Computed values

Q: What does rev-vdW-DF2 give for HCN on the Al/Sc-terminated (111) surface of Al3Sc?
A: The vibrational zero-point energy change accompanying adsorption is 0.03 eV, the Bader charge on the adsorbate (net) is -2.71 e, the ΔΦ upon adsorption (1 adsorbate per 1.16 nm²) is -0.16 eV and the highest adsorbate normal-mode frequency (harmonic approximation) is 2870 cm^-1.

Task: estimate the rev-vdW-DF2 result for AlI3 on the Al/Co-terminated (110) surface of CoAl (remark: an adsorbate has partly split).
Answer: vibrational zero-point energy change accompanying adsorption 0.01 eV, Bader charge on the adsorbate (net) 0.05 e, ΔΦ upon adsorption (1 adsorbate per 0.91 nm²) -0.22 eV and highest adsorbate normal-mode frequency (harmonic approximation) 419 cm^-1

Task: estimate the rev-vdW-DF2 result for BHBr2 adsorbed on W(110) (remark: some starts fell apart, so it may be short-lived).
Answer: vibrational zero-point energy change accompanying adsorption 0 eV, Bader charge on the adsorbate (net) -0.80 e, ΔΦ upon adsorption (1 adsorbate per 1.14 nm²) -0.31 eV and highest adsorbate normal-mode frequency (harmonic approximation) 1904 cm^-1

Task: estimate the rev-vdW-DF2 result for MoOBr3 adsorbed on Mo(111) (remark: some starts fell apart, so it may be short-lived).
Answer: vibrational zero-point energy change accompanying adsorption 0 eV, Bader charge on the adsorbate (net) -1.77 e, ΔΦ upon adsorption (1 adsorbate per 1.2 nm²) 0.43 eV and highest adsorbate normal-mode frequency (harmonic approximation) 461 cm^-1

Q: What does rev-vdW-DF2 give for CH3C(CH2)CH3 adsorbed on Ru/Si-terminated CsCl-type RuSi(110)?
A: The vibrational zero-point energy change accompanying adsorption is 0.04 eV, the Bader charge on the adsorbate (net) is -0.06 e, the ΔΦ upon adsorption (1 adsorbate per 0.97 nm²) is -0.78 eV and the highest adsorbate normal-mode frequency (harmonic approximation) is 3086 cm^-1.

Task: estimate the rev-vdW-DF2 result for MoOCl4 adsorbed on Si-terminated t-MoSi2(112) (remark: the surface itself rearranges).
Answer: vibrational zero-point energy change accompanying adsorption 0.01 eV, Bader charge on the adsorbate (net) -1.49 e, ΔΦ upon adsorption (1 adsorbate per 1.24 nm²) 0.84 eV and highest adsorbate normal-mode frequency (harmonic approximation) 923 cm^-1

Task: estimate the rev-vdW-DF2 result for AlH(N(CH3)2)2 adsorbed on Al/Rh-terminated RhAl(110).
Answer: vibrational zero-point energy change accompanying adsorption 0.05 eV, Bader charge on the adsorbate (net) 0.10 e, ΔΦ upon adsorption (1 adsorbate per 1.01 nm²) -1.25 eV and highest adsorbate normal-mode frequency (harmonic approximation) 3004 cm^-1

Task: estimate the rev-vdW-DF2 result for CO on Rh(211).
Answer: vibrational zero-point energy change accompanying adsorption 0.06 eV, Bader charge on the adsorbate (net) -0.25 e, ΔΦ upon adsorption (1 adsorbate per 1.07 nm²) 0.35 eV and highest adsorbate normal-mode frequency (harmonic approximation) 1833 cm^-1

Q: What does rev-vdW-DF2 give for Al(N(CH3)2)3 on the Al/Ir-terminated IrAl(110) surface?
A: The vibrational zero-point energy change accompanying adsorption is 0.03 eV, the Bader charge on the adsorbate (net) is -0.15 e, the ΔΦ upon adsorption (1 adsorbate per 1.79 nm²) is -0.68 eV and the highest adsorbate normal-mode frequency (harmonic approximation) is 3000 cm^-1.

Task: estimate the rev-vdW-DF2 result for CH3CHCHC(CH3)O adspecies on the Si termination of CoSi2(111).
Answer: vibrational zero-point energy change accompanying adsorption 0.04 eV, Bader charge on the adsorbate (net) -1.34 e, ΔΦ upon adsorption (1 adsorbate per 1.12 nm²) -0.65 eV and highest adsorbate normal-mode frequency (harmonic approximation) 3020 cm^-1

Task: estimate the rev-vdW-DF2 result for CH3 adspecies on the Al termination of RuAl(100).
Answer: vibrational zero-point energy change accompanying adsorption 0.13 eV, Bader charge on the adsorbate (net) -0.80 e, ΔΦ upon adsorption (1 adsorbate per 1.07 nm²) 0.37 eV and highest adsorbate normal-mode frequency (harmonic approximation) 2967 cm^-1

Task: estimate the rev-vdW-DF2 result for cyclo[C(CH(CH3)2)CH2CH2C(CH3)CHCH](ads) on Ru(10-15).
Answer: vibrational zero-point energy change accompanying adsorption -0.08 eV, Bader charge on the adsorbate (net) -0.26 e, ΔΦ upon adsorption (1 adsorbate per 1.69 nm²) -0.77 eV and highest adsorbate normal-mode frequency (harmonic approximation) 3040 cm^-1

Task: estimate the rev-vdW-DF2 result for SiF3N(CH3)2 adsorbed on Si-terminated tetragonal WSi2(112).
Answer: vibrational zero-point energy change accompanying adsorption 0.04 eV, Bader charge on the adsorbate (net) -0.05 e, ΔΦ upon adsorption (1 adsorbate per 1.24 nm²) -0.77 eV and highest adsorbate normal-mode frequency (harmonic approximation) 3031 cm^-1

Task: estimate the rev-vdW-DF2 result for HCN/IrSi(011), Si-terminated, axes b < a < c.
Answer: vibrational zero-point energy change accompanying adsorption 0.08 eV, Bader charge on the adsorbate (net) -0.85 e, ΔΦ upon adsorption (1 adsorbate per 1.57 nm²) 0.15 eV and highest adsorbate normal-mode frequency (harmonic approximation) 2911 cm^-1

Q: What does rev-vdW-DF2 give for TiCl3(ads) on TiSi2(021) (C49 structure, Si termination, a < c < b) (remark: the surface itself rearranges)?
A: The vibrational zero-point energy change accompanying adsorption is 0.04 eV, the Bader charge on the adsorbate (net) is -0.45 e, the ΔΦ upon adsorption (1 adsorbate per 1.36 nm²) is 0.07 eV and the highest adsorbate normal-mode frequency (harmonic approximation) is 449 cm^-1.

Task: estimate the rev-vdW-DF2 result for Co(iPr-amd)2 adsorbed on Co(0001) (iPr-amd: N,N'-diisopropylacetamidinate).
Answer: vibrational zero-point energy change accompanying adsorption -0.05 eV, Bader charge on the adsorbate (net) -0.50 e, ΔΦ upon adsorption (1 adsorbate per 1.33 nm²) -1.86 eV and highest adsorbate normal-mode frequency (harmonic approximation) 3106 cm^-1

Task: estimate the rev-vdW-DF2 result for PH3 adspecies on the Si termination of NiSi2(111).
Answer: vibrational zero-point energy change accompanying adsorption 0.07 eV, Bader charge on the adsorbate (net) 0.02 e, ΔΦ upon adsorption (1 adsorbate per 1.15 nm²) -0.86 eV and highest adsorbate normal-mode frequency (harmonic approximation) 2359 cm^-1

Q: What does rev-vdW-DF2 give for SiF3N(CH3)2 adspecies on the Si termination of Mo3Si(110)?
A: The vibrational zero-point energy change accompanying adsorption is 0.02 eV, the Bader charge on the adsorbate (net) is -0.02 e, the ΔΦ upon adsorption (1 adsorbate per 1.35 nm²) is -0.48 eV and the highest adsorbate normal-mode frequency (harmonic approximation) is 3022 cm^-1.

Task: estimate the rev-vdW-DF2 result for CH2CCHCCH/PtSi(011), Si-terminated, axes b < a < c.
Answer: vibrational zero-point energy change accompanying adsorption 0.1 eV, Bader charge on the adsorbate (net) -1.27 e, ΔΦ upon adsorption (1 adsorbate per 1.58 nm²) -0.33 eV and highest adsorbate normal-mode frequency (harmonic approximation) 3102 cm^-1

Task: estimate the rev-vdW-DF2 result for HCl on Cu(111).
Answer: vibrational zero-point energy change accompanying adsorption 0 eV, Bader charge on the adsorbate (net) -0.08 e, ΔΦ upon adsorption (1 adsorbate per 0.9 nm²) 0.42 eV and highest adsorbate normal-mode frequency (harmonic approximation) 2438 cm^-1

Q: What does rev-vdW-DF2 give for the Al[CH3CH(CH2)CH3]2Cl adsorbate on the Al-terminated Al3Ta(110) slab (remark: a pose with a barely broken bond is lower; some starts fell apart, so it may be short-lived)?
A: The vibrational zero-point energy change accompanying adsorption is -0.03 eV, the Bader charge on the adsorbate (net) is -1.06 e, the ΔΦ upon adsorption (1 adsorbate per 1.86 nm²) is -0.14 eV and the highest adsorbate normal-mode frequency (harmonic approximation) is 3003 cm^-1.

Task: estimate the rev-vdW-DF2 result for SiI4 adsorbed on δ-Ni2Si(100) (b < a < c setting) with Ni termination (remark: some starts fell apart, so it may be short-lived).
Answer: vibrational zero-point energy change accompanying adsorption 0.01 eV, Bader charge on the adsorbate (net) 0.00 e, ΔΦ upon adsorption (1 adsorbate per 1.05 nm²) -0.42 eV and highest adsorbate normal-mode frequency (harmonic approximation) 374 cm^-1

Task: estimate the rev-vdW-DF2 result for Ir(C2H4)2(acac) adsorbed on Ir(111) (acac: acetylacetonate).
Answer: vibrational zero-point energy change accompanying adsorption -0.02 eV, Bader charge on the adsorbate (net) -0.01 e, ΔΦ upon adsorption (1 adsorbate per 1.61 nm²) -1.16 eV and highest adsorbate normal-mode frequency (harmonic approximation) 3115 cm^-1